Computed values

Ti₂CrMnO₆ (P1, No. 1) was studied in PBE+U, where its formation energy from the elements equals -2.91 eV per atom.
PbGeSTe (R3m) was studied in WC, where its formation energy from the elements equals -0.30 eV per atom.
Within PET-OMat-S (machine-learned potential), Sc2InAl2N5 (R3m) (R3m order with 12% unlike pairs) is found to have a formation energy from the elements of -1.13 eV per atom.
TaNbSb₂ (Imm2, No. 44) was studied in revTPSS (remark: doubtful: it includes the strain energy of another functional's geometry), where its formation energy from the elements equals -0.14 eV per atom.
ZrNb₃Si₄ (Pmm2, No. 25) was studied in GGA-PBE, where its formation energy from the elements equals -0.38 eV per atom.
Within r²SCAN, Hg₆Se₃TeS₂ (P2, No. 3) is found to have a formation energy from the elements of -0.19 eV per atom.
Within DFT-LDA, Au₈TeS₃Se₄ (P3m1, No. 156) is found to have a formation energy from the elements of 0.27 eV per atom.
Within r2SCAN+rVV10, a 2D sheet of SnSSe (remark: doubtful: it includes the strain energy of another functional's geometry) is found to have a formation energy from the elements of -0.42 eV per atom.